optB88-vdW predicts that orthorhombic Y7Pd2Se2 (No. 44) has a computed band-gap energy of 0.0 eV. PBEsol gives the (11-20) trigonal Ir2CoAl surface (No. 156) (film thickness 6.8 Å) a near-Fermi-level density of states (DOS, window half-width ≈ 0.2 eV) of 1.168 states/eV per atom, a DOS spin polarization near E_F of -23.58 % and a largest atomic spin magnetic moment of 1.421 μB. HSE06+D3(BJ) predicts that a substitutional In impurity at the Ga site (3-fold site) in monoclinic GaB3N2P2 (No. 8) (on 1 of 4 sublattice sites) has a near-Fermi-level density of states (DOS, window half-width ≈ 0.4 eV) of 0.081 states/eV per atom. PBEsol predicts that hexagonal Zr6VGa2 (No. 189) has a c33 of 118.9 GPa, a c44 of 50.59 GPa, a Poisson's ratio (Hill) of 0.343, a longitudinal sound speed in the polycrystalline material of 4.859 km s⁻¹, a transverse acoustic velocity v_T in polycrystalline form of 2.377 km s⁻¹ and a θ_D^el of 294.0 K. BLYP predicts that a substitutional Ni impurity at the Cu site (site 9 of 10) in triclinic AgCu19 (No. 2) (on 1 of 38 sublattice sites) has a near-Fermi-level density of states (DOS, window half-width ≈ 0.4 eV) of 0.297 states/eV per atom. SevenNet-0 (machine-learned potential) predicts that cubic HfNbMn2 (No. 225) (remark: without LO-TO splitting) has a top zone-centre optical mode of 165 cm-1. PBEsol predicts that tetragonal Ba3Mg2 (No. 123) has a formation enthalpy of 0.0 eV atom⁻¹. HSE06 predicts that the (11-20) rhombohedral Cr2GaC surface (No. 166) (film thickness 4.3 Å) has a computed band-gap energy of 0.0 eV. Experiment gives bulk Cr2GaC (Cr2AlC type, P63/mmc) a band gap of 0 eV (a metal, no gap).